Computed values

(110)-oriented orthorhombic CoNiSi surface (Pnma), 4.4 Å thick by vdW-DF-cx -> net moment 0.28 μB per atom
Sr2RuRhSi2 (P-4m2) by PBEsol -> energy of formation -0.71 eV per atom
(001)-oriented orthorhombic SiTaV surface (Pnma), 3.9 Å thick by SCAN+rVV10 (remark: doubtful: it includes the strain energy of another functional's geometry) -> surface energy 3.14 J/m²
orthorhombic AgAlSe$_4$Sn (Imma) by OFR2 -> median energy of the optical transitions 3.721 eV
(10-10)-oriented hexagonal cesium hydride surface (P6$_3$/mmc), 18.6 Å thick by PBEsol -> electron affinity 0.50 eV
hexagonal AlPtZr (P-62c), neutral Zr-on-Pt antisite (ZrPt) (next to 6 Al and 3 Zr), 36-site supercell, all Δμ = 0 relative to the elemental phases by r2SCAN -> defect formation energy 4.14 eV
BaMnNiP2 (I-4m2) by MACE-MPA-0 (machine-learned potential) -> shear modulus (Hill average) 41.44 GPa, Young's modulus (Hill average) 103.3 GPa, elastic constant C11 142.2 GPa, elastic constant C12 22.97 GPa, elastic constant C13 48.79 GPa, elastic constant C33 89.65 GPa
NbSe$_6$Zr$_2$, two-dimensional crystal by rev-vdW-DF2 (remark: doubtful) -> density of states within about 0.4 eV of the Fermi level 0.456 states/eV per atom
Sr2SnO4 (P42/ncm), Fe substituting for Sn, 1 in 4 by r2SCAN -> net spin moment of the cell 4 μB, largest spin moment on one atom 3.297 μB
orthorhombic AgAl$_2$CoCu (Cmcm) by PBEsol -> mean distance from Ag to its 12 nearest neighbours 2.676 Å
(001)-oriented monoclinic CuPtZn$_3$ surface (C2/c), 4.3 Å thick by HSE06 -> work function 4.49 eV
hexagonal Co$_3$GeU$_2$ (P6$_3$/mmc) by WC -> net moment 0.00 μB per atom
(10-11)-oriented rhombohedral Ni$_6$Ti$_7$ surface (R-3m), 12.3 Å thick by HISS -> calculated band gap 0.00 eV
Ni3Ge2 (R-3m), (10-11) surface, 8.3 Å film by HSE06 (remark: doubtful: it includes the strain energy of another functional's geometry) -> surface energy 1.51 J/m²
Hf5Ru4Co (P4/mmm) by BEEF-vdW -> density of states within about 0.2 eV of the Fermi level 0.416 states/eV per atom
(110)-oriented cubic MoNbW$_2$ surface (Fm-3m), 9.0 Å thick by PBEsol -> work function 4.69 eV
tetragonal AgCl$_3$Cs (I4/mmm), neutral Cl vacancy (VCl) (5-fold site), supercell size: 40 atoms by r2SCAN-L -> density of states within about 0.4 eV of the Fermi level 0.252 states/eV per atom
scheelite-type BaWO4 (I41/a) by mBEEF -> calculated widest gap near the Fermi level 5.039 eV, calculated gap between filled and empty levels 5.039 eV
rhombohedral Ag$_3$BiCa$_4$ (R-3m) by r2SCAN -> density of states within about 0.4 eV of the Fermi level 0.515 states/eV per atom
orthorhombic Nb$_3$Ta$_4$W$_3$ (Amm2) by r2SCAN -> density 14.95 g/cm³, mean distance to the nearest neighbour 2.803 Å, lattice constant a 4.593 Å, lattice constant b 4.589 Å, lattice constant c 16.38 Å, mean distance from W to its 8 nearest neighbours 2.792 Å
Na2ZrCl6 (R-3) by MS-PBEl -> hole mass (harmonic mean over directions) 1.330 m_e
tetragonal tungsten digermanide (I4/mmm) by rVV10 -> density of states within about 0.4 eV of the Fermi level 0.271 states/eV per atom
orthorhombic B$_6$CaCr$_2$ (Immm), Co-on-Cr substitution (CoCr), 1 out of 6 by PBEsol (remark: doubtful: the average over energy may be far from the value at the Fermi level itself, and can even change the other way) -> density of states within about 0.4 eV of the Fermi level 0.427 states/eV per atom
(100)-oriented tetragonal Bi$_2$Pd$_4$Sr surface (P4$_2$/mnm), 12.3 Å thick by PBEsol -> surface energy 0.77 J/m²
ZrTi4Ir (C2/m), (100) surface, 4.0 Å film by rev-vdW-DF2 -> density of states within about 0.2 eV of the Fermi level 1.524 states/eV per atom
monoclinic PSSc$_4$Se$_2$ (P2/m), neutral P-on-Se antisite (PSe) (site 1 of 2), supercell size: 32 atoms by HSE06 -> density of states within about 0.4 eV of the Fermi level 0.355 states/eV per atom
orthorhombic CdSTe$_2$Zn$_2$ (Imm2) by PBEsol (remark: without LO-TO splitting) -> top optical phonon 254 cm⁻¹
orthorhombic AlGaN$_3$Sc (Cmc2$_1$), neutral Ga-on-Sc antisite (GaSc), supercell size: 24 atoms by TASK -> calculated widest gap near the Fermi level 3.984 eV, calculated gap between filled and empty levels 3.984 eV
PH4Br (P4/nmm), neutral H interstitial, 48-atom cell by LDA+SOC -> net spin moment of the cell 0.999 μB, largest orbital moment on one atom, in size 0.004 μB
orthorhombic perovskite O$_3$ScV by r2SCAN -> volume 10.2 Å³ per atom
orthorhombic As$_4$SSc$_5$ (Immm) by MACE-MPA-0 (machine-learned potential) -> energy of formation -1.49 eV per atom
tetragonal Hf$_8$Si (I4/mmm), Zr-on-Hf substitution (ZrHf) (next to 10 Hf and 2 Si), 1 out of 24 by MACE-MPA-0 (machine-learned potential) -> substitution energy -0.05 eV